Calculated properties

surface reaction Si2H6(ads) + Cl(ads) → SiH3SiH2(ads) + HCl(ads) on Si-terminated hexagonal MoSi2(10-11) / harmonic transition-state theory on optB88-vdW//rev-vdW-DF2 (remark: the same calculation in rev-vdW-DF2 missed its lab check on barriers; a bond is so stretched that an adsorbate may be little more than its pieces) / base-10 logarithm of the per-site reverse rate constant in s⁻¹ at 300 °C and unit coverages 2.8
reaction Ru(C2H5)Cp(CO)2* → Ru(cyclo[CCHCHCHCH])(C2H5)(CO)2* + H* on Ru(0001) / harmonic transition-state theory on RPBE//rev-vdW-DF2 (remark: a ligand is bound by another atom than usual) / base-10 logarithm of the per-site reverse rate constant in s⁻¹ at 300 °C and unit coverages -1.5
the reaction SiBr* + H* → HBr* + Si* on Si-terminated C54-TiSi2(111) / harmonic transition-state theory on optB88-vdW//rev-vdW-DF2 (remark: the same calculation in rev-vdW-DF2 missed its lab check on barriers; the surface itself rearranges; only an estimate, as no saddle converged) / base-10 logarithm of the per-site reverse rate constant in s⁻¹ at 300 °C and unit coverages 9.3
dissociation of adsorbed NH3 into adsorbed NH2 and H on O-precovered Mo(110) (10.7 O atoms per nm²), 1.12 nm² cell / harmonic transition-state theory on r2SCAN+rVV10//rev-vdW-DF2 (remark: the same calculation in rev-vdW-DF2 missed its lab check on clean surfaces' barriers; the layer rearranges into a lower form than its reference; the layer has a lower arrangement that the search missed; the barrier may be too high, as the path starts above the reactants' lowest state) / base-10 logarithm of the per-site reverse rate constant in s⁻¹ at 300 °C and unit coverages -0.8
Al(CH3)3* → Al(CH3)2* + CH3* on acac-precovered, Al-terminated θ-CuAl2(001) (2.2 acac/nm²), 1.83 nm² cell, acac: acetylacetonate / harmonic transition-state theory on optB88-vdW//rev-vdW-DF2 (remark: the same calculation in rev-vdW-DF2 missed its lab check on clean surfaces' barriers; the surface itself rearranges; the layer rearranges into a higher form than its reference, and a lower one may exist; the layer has a lower arrangement that the search missed; the barrier may be too low, as DFT didn't follow the whole path; getting through the layer probably has a higher barrier) / base-10 logarithm of the per-site reverse rate constant in s⁻¹ at 300 °C and unit coverages -3.3
the reaction CHNH2* → NH2* + CH* on Si-terminated NbSi2(10-12) / harmonic transition-state theory on rev-vdW-DF2 (remark: this method missed its lab check on barriers) / base-10 logarithm of the per-site reverse rate constant in s⁻¹ at 300 °C and unit coverages -6.8
decomposition of chemisorbed or physisorbed Ti(NH3)Cl2 to surface-bound Ti(NH3)Cl and Cl on N/Ti-terminated TiN(100) / harmonic transition-state theory on optB88-vdW//rev-vdW-DF2 (remark: the same calculation in rev-vdW-DF2 missed its lab check on barriers; a lower minimum than the products' lies just after the saddle) / base-10 logarithm of the per-site reverse rate constant in s⁻¹ at 300 °C and unit coverages 13.0
CH3CH2CH3* → CH3CH2CH2* + H* on Cu(111) / harmonic transition-state theory on RPBE//rev-vdW-DF2 / base-10 logarithm of the per-site reverse rate constant in s⁻¹ at 300 °C and unit coverages 7.8 / log₁₀ of the surface reaction probability per collision from the gas phase at 300 °C -19.9
splitting of surface-bound NH into hydrogen and nitrogen adatoms on the (111) face of rhodium precovered with 13.9 fluorine atoms per square nanometer, 1.01 nm² cell / harmonic transition-state theory on rev-vdW-DF2 (remark: this method missed its lab check on clean surfaces' barriers; an adsorbed atom has sunk below the surface) / base-10 logarithm of the per-site reverse rate constant in s⁻¹ at 300 °C and unit coverages 5.9
the reaction ScCp2Cl* + Al(CH3)3* → ScCp2* + Al(CH3)3Cl* on Al/Sc-terminated Al3Sc(111) / harmonic transition-state theory on rev-vdW-DF2 (remark: this method missed its lab check on barriers; an adsorbate has partly split; a lower path, on which other bonds change too, may exist; only an estimate, as no saddle converged) / base-10 logarithm of the per-site reverse rate constant in s⁻¹ at 300 °C and unit coverages 10.0
the reaction CNH2* → CNH* + H* on Sc/Si-terminated ScSi(010) (axes c < a < b) / harmonic transition-state theory on optB88-vdW//rev-vdW-DF2 (remark: the same calculation in rev-vdW-DF2 missed its lab check on barriers) / base-10 logarithm of the per-site reverse rate constant in s⁻¹ at 300 °C and unit coverages -1.3
reaction of adsorbed N2H4 with adsorbed Cl to produce adsorbed NH2NH and HCl on the Mo/N-terminated (001) surface of β-Mo2N / harmonic transition-state theory on rev-vdW-DF2 (remark: this method missed its lab check on barriers; no saddle, and the path may rise further) / base-10 logarithm of the per-site reverse rate constant in s⁻¹ at 300 °C and unit coverages 11.3